Calculated properties

r2SCAN+rVV10 gives the ScS (100)/InTe (111) interface an ideal work of separation of 1.02 J/m2, a shortest interatomic distance across the interface of 2.88 Å and a contact potential difference of -2.25 eV.
r2SCAN+rVV10 with HSE06 band edges gives monolayer PtS2 on TiSe2 (remark: this method failed a lab check: a barrier's change between two contacts, against spectra) a Schottky barrier to the conduction band of 1.209 eV and a Schottky barrier to the valence band of 1.441 eV.
r2SCAN+rVV10 gives the cubic TaN (100)/Zn2V2O7 (021) interface a shortest interatomic distance across the interface of 1.92 Å and an interfacial dipole shift of -2.50 eV.
r2SCAN+rVV10 predicts that the HfSiS (001)/cubic ZnS (100) interface has a shortest interatomic distance across the interface of 2.73 Å and an interfacial dipole shift of -0.76 eV.
a dielectric-dependent hybrid + spin-orbit coupling predicts that the β-Ga2O3–β-In0.5Al1.5O3 heterointerface, coherently strained to (010)-oriented β-Al0.5In0.25Ga1.25O3 has a conduction band offset Ec(β-In0.5Al1.5O3) − Ec(β-Ga2O3) of 0.823 eV, a computed energy gap of β-Ga2O3 of 4.993 eV and a computed energy gap of β-In0.5Al1.5O3 of 6.049 eV.
DFT-HSE06 predicts that the CdGeAs2 (110)/AgInS2 (110) heterointerface (remark: not checked against measurements) has a valence band offset Ev(CdGeAs2) − Ev(AgInS2) of 0.90 eV and a conduction band offset Ec(CdGeAs2) − Ec(AgInS2) of -0.11 eV.
r2SCAN+rVV10 with HSE06 band edges gives the GeSe monolayer/Mo (111) interface (remark: the sheet didn't stay whole; this method failed a lab check: a barrier's change between two contacts, against spectra) a Schottky barrier to the conduction band of 1.153 eV and a Schottky barrier to the valence band of 0.717 eV.
DFT-r2SCAN predicts that interfacial antimony impurity on silicon lattice sites, Ti5Si3(10-11) on Si(001) (1.69×10¹⁴ per cm²) (remark: the contact is strongly strained; an idealized interface; this method failed its lab check) has an energy for Si-site substitution in the Ti5Si3 interior with respect to the main interfacial site of 0.47 eV.